Relaxed structures from a DFT study of the aqueous cleavage of the Si-Ge bond of SiH(GeH3)F-GeH3 (a cluster model of SiGe) by HF; 3 further explicit waters

They can include metastable forms and fragments. Learned potentials proposed many of the starting structures.

The reactants' complex (2 F, 2 Ge, 14 H, 3 O and 1 Si atoms, singlet), relaxed in B3LYP-D4 in a continuum of water:
22
pbc="F F F"
F -0.928 -1.541 -3.375
Si -0.871 -0.991 -1.803
Ge -0.196 -2.898 -0.524
Ge 0.705 0.808 -1.882
F 1.204 2.534 2.329
O -1.034 -0.036 0.716
O 1.172 -0.26 2.283
O -0.816 2.626 1.001
H -2.272 -0.57 -1.574
H 1.118 -2.606 0.227
H -1.267 -3.287 0.515
H 0.044 -4.115 -1.447
H -0.001 2.18 -1.92
H 1.647 0.783 -0.664
H 1.567 0.685 -3.159
H -0.252 -0.224 1.299
H 1.353 0.7 2.353
H -1.008 1.661 0.833
H 1.905 -0.617 1.757
H 0.361 2.611 1.756
H -0.64 3.007 0.125
H -1.793 -0.451 1.154

The products' complex (2 F, 2 Ge, 14 H, 3 O and 1 Si atoms, singlet), relaxed in B3LYP-D4 in a continuum of water:
22
pbc="F F F"
F -0.646 -1.566 2.159
Si -0.855 -1.581 0.499
Ge 1.437 -1.585 -0.162
Ge 0.816 1.696 2.697
F -1.653 -0.142 0.45
O -1.234 -1.636 -1.628
O -0.689 2.201 -0.876
O -0.49 0.497 -3.018
H -1.761 -2.74 0.437
H 2.369 -1.474 1.06
H 1.752 -2.905 -0.896
H 1.741 -0.423 -1.126
H 1.443 3.058 3.043
H 1.219 1.297 1.268
H -0.715 1.801 2.792
H -1.063 1.524 -0.283
H 0.438 0.4 -3.283
H -0.957 -0.843 -2.182
H 0.172 2.409 -0.482
H -0.484 1.185 -2.306
H -2.164 -1.808 -1.85
H 1.325 0.634 3.687

An intermediate (2 F, 2 Ge, 14 H, 3 O and 1 Si atoms, singlet), relaxed in B3LYP-D4 in a continuum of water:
22
pbc="F F F"
F -1.638 -1.722 -2.561
Si -1.318 -1.425 -0.86
Ge -1.534 0.948 -1.166
Ge 0.835 -2.465 -1.045
F -1.01 -1.143 0.987
O -0.178 2.538 2.53
O 2.261 0.886 -0.302
O 0.865 0.305 1.779
H -2.497 -2.22 -0.436
H -2.665 1.304 -2.163
H -0.242 1.556 -1.775
H -1.811 1.744 0.132
H 1.663 -2.483 0.261
H 0.713 -3.936 -1.52
H 1.704 -1.752 -2.112
H -0.94 2.709 1.951
H -0.547 2.511 3.429
H 0.101 -0.3 1.475
H 2.721 0.106 -0.656
H 1.631 1.138 -0.999
H 1.434 0.516 0.952
H 0.451 1.184 2.1

An intermediate (2 F, 2 Ge, 14 H, 3 O and 1 Si atoms, singlet), relaxed in B3LYP-D4 in a continuum of water:
22
pbc="F F F"
F -1.59 1.871 -0.467
Si -0.557 1.995 -1.722
Ge 0.625 -0.049 -2.082
Ge 1.426 1.255 1.685
F -1.569 2.178 -2.983
O -2.601 -0.575 0.675
O 0.73 -3.161 0.381
O -0.404 -1.321 1.842
H 0.143 3.284 -1.591
H 1.013 -0.094 -3.572
H -0.334 -1.21 -1.769
H 1.88 -0.144 -1.207
H 2.993 1.134 1.451
H 1.487 2.392 2.796
H 1.15 2.227 0.455
H -3.331 -0.448 1.302
H -2.417 0.311 0.312
H -1.278 -1.051 1.392
H 0.681 -2.896 -0.552
H 1.681 -3.221 0.571
H 0.042 -2.03 1.265
H 0.23 -0.449 1.82
